Within RPBE, the complex formed by a Ti monovacancy and an interstitial C atom in titanium disilicide (TiSi2) in Cmcm (in a hole beside the vacant site) (remark: not checked against measurements) is found to have a formation energy relative to that of another arrangement of the same pair of -0.08 eV, a formation energy relative to the most stable C site in the extreme Ti-rich limit, where a native defect has zero formation energy of 2.51 eV, a formation energy relative to the most stable C site in the extreme Si-rich limit, where a native defect has zero formation energy of 0.00 eV and an E_f − E_f,min for C sites at mid-range chemical potentials of 0.87 eV.